1. Ga$_3$BP$_2$Sb$_2$ (space group Cm, #8): SG4 calculated bandgap energy 0.00 eV
2. LiMgPdPb (space group F-43m): HSE lowest zone-center optical phonon frequency (negative if imaginary) 105.9 cm⁻¹
3. Li$_3$NbS$_2$Se$_2$ (space group Cmm2, #35), under biaxial strain of +1.6% in the (100) plane, other dimensions fixed: SCAN (remark: doubtful) directionally averaged hole effective mass (harmonic mean) 1.978 m0
4. TiPt3Au2 (space group Cmmm): r²SCAN crystallographic density D$_x$ 17.92 g cm⁻³, average nearest-neighbor distance ⟨d$_{NN}$⟩ 2.760 angstrom, length of lattice vector a 4.017 angstrom, length of lattice vector b 12.14 angstrom, c lattice constant 3.903 angstrom, ⟨d⟩ from the Pt site to its 12 NNs 2.822 angstrom
5. Pb4Sn3Te7 (space group R3m): HSE calculated smallest valence-to-conduction band gap at the same k-point 0.754 eV
6. InAl$_4$P$_4$As (space group I-4, #82): GGA-PBEsol (remark: doubtful) conduction-band effective mass 0.33 m0
7. N (space group Immm, #71), at 3 GPa: TASK (remark: doubtful) directionally averaged hole effective mass (harmonic mean) 3.516 m0
8. FrCrS$_2$ (space group R-3m, #166), spin arrangement: tetrahedral: BLYP+U magnetic moment per atom 0.00 Bohr magnetons per atom
9. MgCd2Zn2O5 (space group C222): GGA-PBEsol formation energy from the elements -1.52 eV atom⁻¹
10. Ca$_2$MnSbO$_6$ (space group C2/m, #12), sheared by +2.4% between the [001] and [010] axes: r²SCAN (remark: not the ground state) directionally averaged hole effective mass (harmonic mean) 1.413 m0, highest spin moment of any atom 3.416 μB, ΔE vs. the undeformed cell 1.749 meV per atom, shearing stress 1.976 GPa
11. Mo3WS12 (space group Cm): LDA (remark: doubtful: it includes the strain energy of another functional's geometry) formation energy from the elements -0.34 eV atom⁻¹
12. LiHfCoGe (space group F-43m), on the lattice of LiHfIrGe: GGA-PBEsol magnetic moment per atom 0.00 Bohr magnetons per atom